DFT results

| Compound | Space group | Theory | Effective electron mass in the b direction [mₑ] | Effective mass of electrons along the crystallographic a axis [mₑ] |
|---|---|---|---|---|
| Ba2NpO3N | Immm | r²SCAN | 3.4 | 5.1 |